Calculated properties

optB88-vdW run on CsMgAs in P4/nmm, #129 finished: V/N = 30.8 Å³ per atom
PET-OMat-S (machine-learned potential) run on Rb2HfBr4I2 in C2/m, -1.2% uniaxial strain along [010] finished: V/N = 41.0 Å³ per atom